DFT results

At the DFT (r2SCAN) level, Sr substituting for Y (15-fold site) in Y5As3 [P63/mcm] (1 in 20) shows a substitutional energy of 0.66 eV.
At the r2SCAN+rVV10 level, a Cd-on-Au substitution (CdAu) in Au₂Cu [I4/mmm] (site fraction 1/18) (remark: doubtful) shows a substitutional energy of -0.27 eV.
According to r2SCAN+SOC, a Hg-on-Au substitution (HgAu) (10-fold site) in PdAu₆ [P4/mmm] (site fraction 1/24) (remark: doubtful: it includes the strain energy of another functional's geometry) has a substitutional energy of -0.22 eV.
According to DFT (r2SCAN), an Ag-on-In substitution (AgIn) in PdAu₄In₂ [Cmmm] (site fraction 1/8) has a substitutional energy of 0.57 eV.
At the DFT-PBEsol level, a Sc-on-Nb substitution (ScNb) in Sr₂AlNbO₆ [Fm3̄m] (site fraction 1/4) (remark: doubtful) shows a substitutional energy of 3.12 eV.
According to revTPSS, I substituting for Br in NaBrF2 [P63/mmc] (1 in 8) (remark: doubtful: it includes the strain energy of another functional's geometry) has a substitutional energy of -0.32 eV.
According to DFT (LDA), Sb substituting for Se (next to 1 Cd and 3 Hg) in Cd2Hg2Se3Te [P3m1] (1 in 12) (remark: doubtful: it includes the strain energy of another functional's geometry) has a substitutional energy of 1.29 eV.
According to GAM, an O-on-N substitution (ON) (next to 3 Al and 1 Sc) in ScGaAlN₃ [P6₃mc] (site fraction 1/18) (remark: doubtful: it includes the strain energy of another functional's geometry) has a substitutional energy of -1.27 eV.
According to DFT (r2SCAN), Cd substituting for Zn (6-fold site) in NiZn2O4 [Imma] (1 in 8) has a substitutional energy of 1.69 eV.
At the r2SCAN+D3(BJ) level, a Re-on-Ta substitution (ReTa) (site 2 of 2) in 4Hb-TaSe₂ [P6₃/mmc] (site fraction 1/12) shows a substitutional energy of 1.18 eV.
According to DFT (LDA), a Te-on-S substitution (TeS) (site 6 of 6) in Cd₄Hg₃S₆Se [P1] (site fraction 1/12) (remark: doubtful: it includes the strain energy of another functional's geometry) has a substitutional energy of 0.61 eV.
At the DFT-PBEsol level, a Mo-on-Ta substitution (MoTa) (site 3 of 4) in TaW [P1̄] (site fraction 1/16) shows a substitutional energy of -0.38 eV.
According to SevenNet-l3i5 (machine-learned potential), a Ta-on-Nb substitution (TaNb) in Rb₂NbCl₆ [Fm3̄m] (site fraction 1/4) has a substitutional energy of -0.44 eV.
According to DFT-PBEsol, a Zr-on-Pt substitution (ZrPt) in moncheite (PtTe₂) (site fraction 1/9) has a substitutional energy of -0.07 eV.
According to DFT-PBEsol, a Ni-on-Pt substitution (NiPt) (next to 2 Pt, 4 Si, 4 Ti and 2 Zr) in ordered Zr₀.₅Ti₀.₅PtSi [Pmc2₁] (site fraction 1/8) has a substitutional energy of 0.60 eV.
According to r2SCAN+rVV10, Ag substituting for Cu in Nb4CuSi [P4/mcc] (1 in 8) has a substitutional energy of 1.32 eV.